| Compound | Case | Theory | Nearest-neighbor Cr-Ga distance (charge state +2) [Å] |
|---|---|---|---|
| luzonite Ga$_3$AlAs$_4$ | chromium interstitial defect, ordered alloy | HSE | 2.65 |